PBEsol predicts that Pb2CdS2Se (Cm) (+1% biaxial strain in the (001) plane) (remark: doubtful) has an average high-frequency dielectric constant of 14.00 and an orientationally averaged refractive index in the long-wavelength limit of 3.742.
PET-OMAD-S (machine-learned potential) gives A15 InNb3 (+1% (110) biaxial strain) an energy relative to the unstrained structure of 1.267 meV per atom and a mean biaxial stress (tension positive) of 1.082 GPa.
PBEsol gives gallium tantalate (Cmmm, No. 65) a harmonic mean of the directional hole effective masses of 1.756 mₑ, a Hill shear modulus of 101.5 GPa, a polycrystalline Young's modulus (Hill) of 261.5 GPa, a νH of 0.288 and a polycrystalline longitudinal sound velocity of 6.539 km s⁻¹.
rVV10 gives MgSnO3 (P21/m) (-3% biaxial strain in the (001) plane) an energy relative to the unstrained structure of 11.01 meV per atom and a mean biaxial stress (tension positive) of -4.309 GPa.
HSE06 gives RuPt (P4/mmm) (+1.8% shear strain between [100] and [001]) (remark: without LO-TO splitting) a highest phonon wavenumber at q = 0 (without LO–TO splitting) of 210 cm^-1.
PET-OMat-S (machine-learned potential) predicts that Zr3NiIn2 (P-3m1) has an enthalpy of formation of -0.16 eV/atom.
PBEsol gives IrRbTe2 (P63/mmc, No. 194) (remark: doubtful) a static relative permittivity of 15.0.
r2SCAN gives GaSrB2O6 (R-3, No. 148) (+1% (0001) biaxial strain) a near-Fermi-level density of states (DOS, window half-width ≈ 0.2 eV) of 0.753 states/eV per atom, an energy relative to the unstrained structure of 1.597 meV per atom and a mean biaxial stress (tension positive) of 2.051 GPa.
SOGGA11 predicts that RuCaSi2 (P4/mmm, No. 123) has a near-Fermi-level density of states (DOS, window half-width ≈ 0.2 eV) of 0.881 states/eV per atom, an avg. Fermi velocity vF of 2.459 10⁵ m/s, a Hill shear modulus of 38.68 GPa, a polycrystalline Young's modulus (Hill) of 101.7 GPa, an elastic modulus C11 of 130.0 GPa and an elastic modulus C12 of 58.67 GPa.
r2SCAN gives TaTi2C3 (Immm, No. 71) a total EPC strength λ of 0.464 and a conduction-electron mean free path at 300 K of 7.507 nm.
PBEsol gives In2CaBaN2 (Imma, No. 74) a lowest zone-center optical phonon frequency (negative if imaginary) of -87.60 cm^-1.
r2SCAN+SOC gives AlGa2BAs4 (R3m, No. 160) a mean atomic volume of 20.5 Å3/atom.